DFT results

InAlCr2Se6 (space group Cm, no. 8); r2SCAN+rVV10; mean electron effective mass: 0.78 electron masses
Rh4SrP3 (space group P4/mmm, no. 123), selenium atom occupying a phosphorus lattice site (4-fold site), 1 in 12; DFT (PBEsol); density of states within about 0.4 eV of the Fermi level: 0.392 states/eV per atom
TaZrO4 (space group P-1, no. 2); DFT (r2SCAN); lattice constant a: 4.840 Å; lattice constant b: 5.776 Å; lattice constant c: 5.802 Å
KLiMgO2 (space group C2/m), neutral Li-on-K antisite, 30-atom cell, from the pure elements; DFT-LDA (remark: doubtful: it includes the strain energy of another functional's geometry); formation energy: 0.07 eV
GaZn2Ir2 (space group P4/mbm, no. 127), aluminum atom occupying a zinc lattice site, 1 in 12; r2SCAN+SOC (remark: doubtful: it includes the strain energy of another functional's geometry); substitution energy: -0.75 eV
Sb4AsTe7 (space group P-3m1, no. 164), chlorine atom occupying a tellurium lattice site (site 4 of 4), 14.3% Cl; DFT (r2SCAN); density of states within about 0.4 eV of the Fermi level: 0.348 states/eV per atom
InSc4Y2N7 (space group C2/m, no. 12), neutral vacancy on the yttrium sublattice, 42-atom cell; DFT (r2SCAN); mean outward shift of the defect site's first shell of neighbours: 0.127 Å; largest shift of a host atom: 0.136 Å
GaCoRhNb (space group F-43m, no. 216), (110) facet, 4.3 Å film; DFT (r2SCAN); density of states within about 0.2 eV of the Fermi level: 0.767 states/eV per atom; spin polarisation near the Fermi level: -12.52 %; largest spin moment on one atom: 0.766 μB